First-principles data

[r2SCAN+rVV10] hexagonal iron selenide (P6_3/mmc, #194): net magnetic moment μ = 1.34 μB per atom
[DFT (r2SCAN)] tetragonal magnesium titanium cobalt carbide (MgTiCo6C2) (P4/mmm, #123), under uniaxial strain of -1% in the [100] direction (remark: doubtful: the average over energy may be far from the value at the Fermi level itself, and can even change the other way): DOS within ~0.2 eV of EF = 0.436 states/eV per atom